DFT results

[rev-vdW-DF2] N₂H₄(ads) on clean W(110), molecular adsorption, coverage 0.88 nm⁻²: shortest bond from adsorbate N to surface W = 2.28 Å